Simulation summary

Q: What does RPBE//rev-vdW-DF2 give for cyclo[C(C(C)(CH3))CHCC(C)CHCH] adsorbed on Ru(10-11) (remark: the same calculation in rev-vdW-DF2 missed its lab check)?
A: The formation energy referenced to gas-phase CH4 and H2 is 12.15 eV.

Q: What does DFT-HSE06 give for F_O in low-density a-InGaZnO4 (5.53 g/cm³) (at an O site originally bonded to Ga at 1.85 Å, Zn at 1.87 Å, Zn at 1.97 Å, Fermi level at the conduction band minimum, against ½F2 and ½O2) (remark: a learned potential made the glass; not checked against measurements; one site in one model)?
A: The charged-state formation energy (q = +1) is -1.38 eV.

Task: estimate the optB88-vdW//rev-vdW-DF2 result for Mo(OH) adsorbed on Mo(321) (remark: the same calculation in rev-vdW-DF2 missed its lab check; some starts fell apart, so it may be short-lived).
Answer: formation energy (reference species: Mo(s), H2O(g), H2(g)) -1.14 eV

Task: estimate the optB88-vdW//rev-vdW-DF2 result for CH2CC on the (211) surface of rhodium (remark: the same calculation in rev-vdW-DF2 missed its lab check).
Answer: formation energy referenced to gas-phase CH4 and H2 2.62 eV